Formula  Symmetry  System  Functional  Remark  Result
Pt migration in bulk Ir  -  -  RPBE  the same calculation in r2SCAN missed its lab check  migration energy of the Pt–vacancy pair on Ir sites 2.49 eV
zirconium  P6_3/mmc  manganese diffusing by the vacancy mechanism, Zr-site substitutional–vacancy pair, vacancy also on the Zr site  RPBE on r²SCAN geometries  not checked against measurements  in-plane migration barrier, (001) plane 0.85 eV; upper limit on the migration energy for diffusion in all three dimensions 0.91 eV; energy of the highest solute–vacancy exchange transition state above the lowest-energy solute–vacancy pair 0.85 eV; solute–vacancy binding energy (positive = attractive) -0.01 eV
Si2N2O/Si(001)  -  O atom (bonded to 2 Si at 1.65 to 1.66 Å with an angle of 131°; 0.7 Å from the defect's centre; 3.3 Å into the amorphous Si2N2O from the interface) at an N vacancy (charge 0; spin moment 1 μB; 2.7 Å into the amorphous Si2N2O from the interface) in a stack  PBEsol ΔSCF on HSE06 geometries  atoms' shifts narrowly missed their lab check; one small model of the interface; the mean of any spin-split line; atoms move off their sites  defect-induced shift in the O 1s binding energy of the same atom 0.13 eV
monoclinic hafnium oxide  P2_1/c  Ir_Hf, charge -2, spin 1/2, about C1 symmetry, nucleus: Hf with 7 O at 2.05 to 2.27 Å and 1 Ir at 2.85 Å, 2.85 Å from the atom with the most spin  PBEsol on HSE06 geometries  this charge is never the stable one  atomic spin population (Voronoi partitioning) -0.003 electrons
sinoite (disilicon dinitride oxide)  -  molybdenum diffusing interstitially, path: the lowest for long-range travel along one line, charge +2  PBEsol  not checked against measurements  barrier height for migration 0.46 eV
monoclinic zirconia  -  Ta_Zr-H_i, charge +1, spin 1/2, about C1 symmetry, nucleus: Zr with 7 O at 2.05 to 2.28 Å, 3.43 Å from the atom with the most spin  HSE06  hardly checked against measurements for such a metal; this charge is never the stable one; the isotropic part lacks core polarization  ⁹¹Zr anisotropic hyperfine coupling constant b (A∥ = a + 2b) -0.31 MHz
c-silicon  -  Bi_Si-C_i, spin state with total moment 1 μB for defect charge 0 and 0 μB for defect charge -1  HISS  such values missed their lab check  luminescence band width at 0 K for capture of an electron by the defect with charge 0 0.14 eV; emission FWHM at 0 K for hole capture in charge state -1 0.15 eV
wurtzite gallium nitride  P6_3mc  Fe_Ga-Zn_Ga, charge -1, spin 5/2, about Cs symmetry, nucleus: Zn with 4 N at 2.02 to 2.03 Å, part of the defect, 3.17 Å from the atom with the most spin  DD-PBE0 on HSE06 geometries  the isotropic part lacks core polarization  a_iso(⁶⁷Zn) 1.03 MHz; ⁶⁷Zn anisotropic hyperfine constant b (A∥ = a + 2b) 0.36 MHz
the gas-phase ligand exchange Cu(iPr-amd) + TiCl4 → CuCl + Ti(iPr-amd)Cl3  -  iPr-amd: N,N'-diisopropylacetamidinate  ωB97X-D3(BJ)  -  d(Cu–Cl) of the new bond in the first product 2.08 Å; Mayer bond order of the first product's new copper–chlorine bond 0.94; Hirshfeld atomic charge of copper in product 1 0.42 e; r_Ti–N (new bond in product 2) 2.01 Å; Mayer bond order of the new Ti-N bond in the second product 1.32; partial atomic charge of titanium in the second product (Hirshfeld method) 0.44 e
a-InZnO (In:Zn = 2:1)  -  O atom (bonded to 3 In and 1 Zn; 3.99 Å from the defect) at an O vacancy holding one H (charge +1; as H on metal; the missing O was bonded to 3 In and 1 Zn; nearest metals In at 1.9 Å, In at 2.3 Å, In at 2.3 Å, Zn at 2.7 Å and In at 3.3 Å)  r2SCAN  not checked against measurements; a learned potential made the glass; without the cell's charged background, about 0.2 eV higher per unit of positive charge; with the core hole its sign may differ  initial-state O 1s core-level binding energy shift relative to the O average in the defect-free film 0.17 eV; defect-induced initial-state shift in the O 1s binding energy of the same atom -0.07 eV
amorphous In-Ga-Zn oxide (In:Ga:Zn = 2:3:1)  -  Ga atom (neighbours O at 1.80, 1.81, 1.89 and 1.90 Å; nearest metal Ga at 3.02 Å; 3.24 Å from the defect) at interstitial H (charge +1; as a hydroxyl; nearest metals Ga at 2.6 Å, In at 2.7 Å, In at 2.7 Å, Zn at 3.2 Å and Ga at 3.2 Å)  LAK ΔSCF on r²SCAN geometries  not checked against measurements; a learned potential made the glass; includes a lasting rearrangement of the glass; without the cell's charged background, about 0.2 eV higher per unit of positive charge  Ga 2p chemical shift in binding energy, referenced to the average of all Ga sites in the defect-free film 0.66 eV
gaseous CuF(dmap)  -  name: (1-dimethylamino-2-propoxo)fluorocopper  G0W0@ωB97X-D3(BJ)//ωB97X-D3(BJ)  not checked against measurements  binding energy of occupied level 13, counted from the highest, with levels of like energy grouped 12.8 eV; binding energy of occupied level 14, counted from the highest, with levels of like energy grouped 13.0 eV; binding energy of occupied level 15, counted from the highest, with levels of like energy grouped 13.0 eV; binding energy of occupied level 16, counted from the highest, with levels of like energy grouped 13.5 eV; binding energy of occupied level 17, counted from the highest, with levels of like energy grouped 13.6 eV; binding energy of occupied level 18, counted from the highest, with levels of like energy grouped 13.7 eV
HZO  Pc  N_i, spin state with total moment 0 μB for defect charge -1 and 1 μB for defect charge -2  r2SCAN  one charge is never the lowest (negative U); the host also self-traps holes; from an extrapolated curve; such barriers missed their lab check, and real ones can be far lower  Marcus-theory energy barrier to hole capture, initial charge -2 0.02 eV
Mo3Al  Pm-3n  Cu_Al  PBEsol on r²SCAN geometries  not checked against measurements  dissolution energy of Cu with elemental bulk Cu and Al as reference states 1.34 eV
SiCl4* → SiCl3* + Cl* on Ru/Si-terminated CsCl-type RuSi(110) with 14.4 Si/nm² preadsorbed  -  in-plane cell area 0.97 nm²  r²SCAN+rVV10//rev-vdW-DF2  the same calculation in rev-vdW-DF2 missed its lab check on clean surfaces' barriers; the surface itself rearranges; DFT didn't follow the whole path  activation barrier for the back reaction starting from separately adsorbed products 1.68 eV
wurtzite-type ZnO with calcium substituted on 8.33% of the cation sites  -  biaxially strained (+2%) (0001) film, single Zn44Ca4O48 SQS, coherent polarization reversal through the layered hexagonal phase  PBEsol  not checked against measurements  ferroelectric switching barrier 135.1 meV per formula unit; end-point energy difference of the switching path (final minus initial) at fixed dopant arrangement -0.1 meV per formula unit; ferroelectric polarization P_s along c, half of the total reversal 2P_s 72.4 μC/cm2